Calculated properties

At the ωB97X-D3(BJ) level, gaseous GeMe(NH2)⁻ (doublet, anion of: amido(methyl)germanium) (remark: more diffuse functions might bind the anion more; the ion is at best metastable) shows a zero-point energy EZP of 1.631 eV, a minimum harmonic frequency ω_min of 145 cm⁻¹ and a highest harmonic frequency of 3594 cm⁻¹. At the ωB97X-D3(BJ) level, gaseous GeCl3(OiPr) (name: trichloro(isopropoxy)germane) shows a zero-point energy EZP of 2.823 eV. At the ωB97X-D3(BJ) level, gaseous GaMe(dmae)⁺ (singlet, cation of: (2-dimethylaminoethoxo)(methyl)gallium) shows a zero-point energy EZP of 5.004 eV. At the ωB97X-D3(BJ) level, gaseous GaMe2(Me-amd)⁺ (doublet, cation of: (N,N'-dimethylacetamidinato)dimethylgallium) shows a zero-point energy EZP of 5.518 eV. According to ωB97X-D3(BJ), gaseous ZnCl2(OH2)⁻ (doublet, in loosely held pieces, anion of: aquadichlorozinc) has a zero-point energy EZP of 0.710 eV, a minimum harmonic frequency ω_min of 21 cm⁻¹ and a highest harmonic frequency of 3809 cm⁻¹. According to ωB97X-D3(BJ), gaseous CuCl(NH2)⁻ (singlet, anion of: amidochlorocopper) has a zero-point energy EZP of 0.676 eV, a minimum harmonic frequency ω_min of 135 cm⁻¹ and a highest harmonic frequency of 3557 cm⁻¹. According to ωB97X-D3(BJ), gaseous GaH3(CO)⁻ (doublet, anion of: carbonyltrihydridogallium) has a zero-point energy EZP of 0.689 eV, a minimum harmonic frequency ω_min of 90 cm⁻¹ and a highest harmonic frequency of 1857 cm⁻¹. According to ωB97X-D3(BJ), gaseous B(NH2)⁺ (doublet, cation of: amidoboron) has a zero-point energy EZP of 0.712 eV.